Computed values

1. SnGe2S3 (Cm): GLLB-SC (remark: doubtful) average electron effective mass 0.28 m_0